Relaxed structures from a DFT study of the aqueous cleavage of the Si-N bond of Si(NH2)F2-N(SiH3)2 (a cluster model of silicon nitride) by OH⁻ with N(CH3)4⁺; 3 further explicit waters, its parts already together

They can include metastable forms and fragments. Learned potentials proposed many of the starting structures.

The reactants' complex (4 C, 2 F, 27 H, 3 N, 4 O and 3 Si atoms, singlet), relaxed in B3LYP-D4 in a continuum of water:
43
pbc="F F F"
N -2.22 -0.99 -0.42
Si -2.013 -0.738 1.217
F -3.109 -1.637 1.985
F -0.639 -1.341 1.838
N -2.107 0.9 1.661
Si -1.756 1.445 3.295
Si -2.677 2.104 0.511
O 1.118 -3.049 0.036
C 1.263 0.616 -0.975
N 2.275 1.178 -0.022
C 3.417 0.217 0.116
C 1.632 1.389 1.315
C 2.781 2.488 -0.545
O -0.082 -2.938 -2.301
O -2.454 -3.756 -1.641
O -0.79 -0.585 -3.16
H 0.6 -2.469 0.613
H -2.486 -1.926 -0.751
H -1.493 0.25 4.13
H -0.574 2.338 3.313
H -2.918 2.188 3.838
H -2.553 3.413 1.199
H -1.843 2.109 -0.711
H -4.093 1.876 0.139
H 0.662 -2.997 -0.868
H 0.421 1.314 -1.04
H 0.927 -0.354 -0.594
H 1.737 0.493 -1.955
H 3.872 0.074 -0.872
H 3.027 -0.733 0.497
H 4.147 0.642 0.815
H 1.258 0.425 1.677
H 0.805 2.096 1.192
H 2.383 1.794 2.004
H 3.513 2.887 0.167
H 1.931 3.174 -0.644
H 3.25 2.315 -1.521
H 0.364 -3.487 -2.962
H -0.499 -1.517 -2.869
H -2.346 -4.448 -0.973
H -1.504 -3.5 -1.917
H -1.642 -0.532 -1.128
H -1.587 -0.727 -3.689

The products' complex (4 C, 2 F, 27 H, 3 N, 4 O and 3 Si atoms, singlet), relaxed in B3LYP-D4 in a continuum of water:
43
pbc="F F F"
N -1.882 -0.988 -0.526
Si -2.36 -1.259 1.116
F -3.897 -0.434 0.788
F -0.891 -2.039 1.472
N -1.055 1.944 -0.617
Si -0.723 2.861 0.815
Si -0.493 2.305 -2.216
O -1.992 -0.082 2.272
C 2.062 -2.465 -0.065
N 2.451 -1.118 -0.597
C 1.943 -0.969 -2
C 3.944 -0.987 -0.592
C 1.85 -0.049 0.267
O 0.312 0.16 3.717
O -4.04 1.891 -0.673
O -3.206 -2.612 1.646
H -2.591 -0.82 -1.234
H -1.114 -1.537 -0.904
H -1.905 2.916 1.71
H 0.421 2.327 1.597
H -0.383 4.239 0.375
H -0.974 3.65 -2.624
H 0.99 2.311 -2.342
H -1.034 1.276 -3.137
H -2.665 0.605 2.377
H 2.502 -3.233 -0.712
H 2.448 -2.557 0.957
H 0.969 -2.535 -0.062
H 2.375 -1.768 -2.613
H 2.247 0.013 -2.378
H 0.85 -1.048 -1.985
H 4.364 -1.772 -1.231
H 4.208 0.004 -0.978
H 4.299 -1.103 0.439
H 2.124 0.928 -0.147
H 0.764 -0.174 0.264
H 2.244 -0.161 1.284
H 0.912 0.666 3.151
H -0.512 0.071 3.179
H -1.239 0.93 -0.48
H -3.077 2.054 -0.741
H -4.166 -2.507 1.584
H -4.081 1.063 -0.153

An intermediate (4 C, 2 F, 27 H, 3 N, 4 O and 3 Si atoms, singlet), relaxed in B3LYP-D4 in a continuum of water:
43
pbc="F F F"
N 1.754 3.068 0.269
Si 1.221 1.453 0.667
F 2.776 1.101 1.368
F -0.315 1.787 -0.093
N 0.41 1.05 2.177
Si -1.229 1.567 2.43
Si 1.287 0.188 3.403
O 1.545 0.893 -3.141
C -0.324 -2.685 -1.392
N -1.45 -2.385 -0.447
C -2.126 -1.114 -0.868
C -2.438 -3.51 -0.474
C -0.907 -2.226 0.941
O 2.833 3.219 -2.319
O -1.005 2.009 -2.765
O 1.444 0.207 -0.456
H 2.51 3.448 0.836
H 1.028 3.772 0.151
H -1.424 3.003 2.108
H -2.243 0.778 1.688
H -1.54 1.406 3.876
H 2.298 1.006 4.122
H 1.953 -1.029 2.875
H 0.309 -0.273 4.425
H 2.065 1.719 -3.002
H -0.74 -2.804 -2.4
H 0.382 -1.849 -1.363
H 0.163 -3.612 -1.067
H -1.399 -0.297 -0.815
H -2.493 -1.239 -1.893
H -2.959 -0.922 -0.182
H -3.252 -3.275 0.223
H -1.926 -4.431 -0.168
H -2.826 -3.61 -1.494
H -0.193 -1.396 0.943
H -1.741 -2.01 1.619
H -0.412 -3.161 1.23
H 2.484 3.149 -1.383
H 3.794 3.135 -2.234
H -0.154 1.621 -3.07
H -0.897 1.99 -1.795
H 2.265 -0.283 -0.306
H 1.473 0.541 -2.224

An intermediate (4 C, 2 F, 27 H, 3 N, 4 O and 3 Si atoms, singlet), relaxed in B3LYP-D4 in a continuum of water:
43
pbc="F F F"
N 3.07 1.364 1.378
Si 1.555 1.03 0.091
F 0.557 1.452 1.456
F 1.689 2.726 -0.258
N 2.81 0.647 -1.206
Si 3.122 1.842 -2.402
Si 3.683 -0.831 -1.174
O 0.149 0.9 -0.955
C -2.755 0.873 1.728
N -3.106 -0.506 1.251
C -4.509 -0.838 1.659
C -2.16 -1.496 1.861
C -2.994 -0.559 -0.243
O 0.092 -2.521 -0.885
O 0.064 -0.689 -3.069
O 1.502 -0.653 0.564
H 3.563 0.504 1.63
H 2.742 1.789 2.248
H 3.94 2.997 -1.931
H 3.9 1.233 -3.519
H 1.891 2.403 -3.019
H 4.318 -1.115 0.143
H 4.809 -0.749 -2.15
H 2.912 -2.043 -1.558
H -0.198 1.767 -1.197
H -3.435 1.588 1.251
H -2.875 0.902 2.818
H -1.714 1.082 1.453
H -4.571 -0.803 2.753
H -4.748 -1.844 1.294
H -5.184 -0.099 1.214
H -1.142 -1.243 1.547
H -2.429 -2.498 1.507
H -2.251 -1.437 2.952
H -3.709 0.155 -0.668
H -1.97 -0.29 -0.525
H -3.229 -1.578 -0.573
H 0.602 -1.867 -0.346
H 0.016 -2.064 -1.747
H 0.161 -0.049 -2.304
H 0.934 -0.71 -3.493
H 1.135 -0.769 1.451
H 3.763 1.996 0.972

An intermediate (4 C, 2 F, 27 H, 3 N, 4 O and 3 Si atoms, singlet), relaxed in B3LYP-D4 in a continuum of water:
43
pbc="F F F"
N 1.189 0.31 1.183
Si 1.048 2.082 0.414
F 2.028 2.64 1.721
F 2.467 1.745 -0.473
N -0.53 2.373 1.691
Si -1.798 3.422 0.999
Si -0.036 2.873 3.336
O 0.833 3.68 -0.203
C -0.904 -2.689 -2.61
N 0.387 -2.845 -1.864
C 0.108 -2.906 -0.392
C 1.278 -1.675 -2.159
C 1.066 -4.109 -2.297
O -2.377 0.031 -0.231
O -1.364 -0.164 2.186
O -0.013 1.395 -0.766
H 0.31 -0.023 1.643
H 1.937 0.266 1.878
H -3.069 3.05 1.671
H -1.491 4.827 1.351
H -1.973 3.264 -0.452
H 0.798 1.827 3.959
H -1.29 2.991 4.129
H 0.608 4.2 3.329
H 1.363 4.341 0.261
H -0.682 -2.648 -3.683
H -1.385 -1.761 -2.281
H -1.542 -3.552 -2.384
H 1.062 -3.002 0.14
H -0.53 -3.776 -0.196
H -0.404 -1.984 -0.095
H 2.219 -1.81 -1.613
H 0.776 -0.759 -1.827
H 1.464 -1.644 -3.239
H 2.005 -4.208 -1.74
H 0.401 -4.954 -2.08
H 1.265 -4.046 -3.374
H -1.58 0.515 -0.543
H -2.141 -0.114 0.734
H -0.968 1.402 1.859
H -1.778 -0.2 3.059
H -0.18 2.003 -1.499
H 1.425 -0.365 0.454

An intermediate (4 C, 2 F, 27 H, 3 N, 4 O and 3 Si atoms, singlet), relaxed in B3LYP-D4 in a continuum of water:
43
pbc="F F F"
N 1.312 -1.117 1.388
Si 2.324 -0.715 0.073
F 3.911 -0.354 0.336
F 2.727 -2.358 -0.181
N 1.811 -0.499 -1.588
Si 1.825 1.071 -2.339
Si 1.402 -1.908 -2.526
O 3.436 2.556 1.954
C -2.056 -2.344 -0.122
N -2.61 -0.951 -0.098
C -3.992 -0.953 -0.678
C -2.663 -0.461 1.318
C -1.727 -0.05 -0.908
O 1.336 3.68 2.785
O -0.109 2.234 1.289
O 2.017 1.11 0.388
H 1.058 -2.079 1.584
H 0.734 -0.447 1.884
H 0.679 1.934 -1.959
H 1.726 0.852 -3.808
H 3.087 1.812 -2.102
H 0.595 -1.465 -3.693
H 0.572 -2.864 -1.761
H 2.584 -2.63 -3.066
H 2.598 3.066 2.343
H -1.042 -2.319 0.293
H -2.032 -2.691 -1.161
H -2.706 -2.987 0.483
H -4.622 -1.616 -0.074
H -4.381 0.072 -0.653
H -3.935 -1.315 -1.711
H -3.057 0.562 1.318
H -1.648 -0.481 1.73
H -3.32 -1.126 1.891
H -1.704 -0.421 -1.939
H -0.722 -0.072 -0.477
H -2.138 0.965 -0.874
H 3.971 3.223 1.5
H 1.206 3.509 3.729
H -0.661 1.647 1.825
H 0.426 2.831 1.966
H 1.102 1.46 0.682
H 2.685 1.638 0.958
